Calculated properties

Calculations on ordered Hf0.25Ti0.75Ir in Imm2, orthorhombic with GGA-PBEsol yield a formation energy of -0.8 eV atom⁻¹.
With r²SCAN, we obtain for TaHf2W3 in P4/mmm a formation energy of 0.1 eV atom⁻¹.
Calculations on BaPO3 in Fm-3m, cubic with SCAN (remark: doubtful: it includes the strain energy of another functional's geometry) yield a formation energy of -2.2 eV atom⁻¹.
With r²SCAN+D3(BJ), we obtain for CuZrSe2 in P-3m1, trigonal a formation energy of -1.0 eV atom⁻¹.
With SCAN, we obtain for Sc2SSeTe in P21/m, monoclinic (remark: doubtful: it includes the strain energy of another functional's geometry) a formation energy of -1.8 eV atom⁻¹.
Calculations on ordered LaSe0.25S0.75At in Cm, monoclinic with DFT-LDA (remark: doubtful: it includes the strain energy of another functional's geometry) yield a formation energy of -1.9 eV atom⁻¹.
With LAK, we obtain for Na4GaBr5 in I4/m, tetragonal (remark: doubtful: it includes the strain energy of another functional's geometry) a formation energy of -1.7 eV atom⁻¹.
With r²SCAN, we obtain for BaZrTe3 in Cmmm, orthorhombic a formation energy of -1.3 eV atom⁻¹.
With r²SCAN, we obtain for K2Mg2PAs in P4mm a formation energy of -0.8 eV atom⁻¹.
With r²SCAN, we obtain for LaYIr4 in F-43m, cubic a formation energy of -0.8 eV atom⁻¹.
Calculations on TiTa2NbC4 in Pmm2, orthorhombic with GGA-PBEsol yield a formation energy of -0.8 eV atom⁻¹.
With r²SCAN, we obtain for Ti2InAlC in P4/mmm, tetragonal a formation energy of -0.4 eV atom⁻¹.
Calculations on RuCu2Al3 in P-3m1, trigonal with PET-MAD-S 1.6 (machine-learned potential) yield a formation energy of -0.5 eV atom⁻¹.
With DFT-LDA, we obtain for CuZn2AlS4 in I-42m, tetragonal a formation energy of -0.9 eV atom⁻¹.
With GGA-PBEsol, we obtain for CaIr2O6 in P-31m, trigonal a formation energy of -1.3 eV atom⁻¹.
With RPA@r²SCAN, we obtain for IrGe2 in Fm-3m, cubic a formation energy of -0.2 eV atom⁻¹.
With DFT-LDA, we obtain for ZrWAlC in P-3m1 a formation energy of -0.4 eV atom⁻¹.
With r²SCAN+rVV10, we obtain for GaScIn2N4 in Cm a formation energy of -0.6 eV atom⁻¹.
With PET-OMat-S (machine-learned potential), we obtain for Na2ScInCl6 in R3, rhombohedral a formation energy of -1.9 eV atom⁻¹.
Calculations on IBrCl2 in P-1, triclinic with vdW-DF3-opt2 yield a formation energy of -0.5 eV atom⁻¹.
Calculations on TiRu3Al2 in Cmmm, orthorhombic with DFT-LDA (remark: doubtful: it includes the strain energy of another functional's geometry) yield a formation energy of -0.7 eV atom⁻¹.
Calculations on VSi2I6 in C2/m with N12 (remark: doubtful: it includes the strain energy of another functional's geometry) yield a formation energy of -0.1 eV atom⁻¹.
With PET-MAD-S 1.6 (machine-learned potential), we obtain for MgCu2HfTe4 in I-42m a formation energy of -0.5 eV atom⁻¹.
Calculations on BaCuAl2 in R-3m, rhombohedral with GGA-PBEsol yield a formation energy of -0.2 eV atom⁻¹.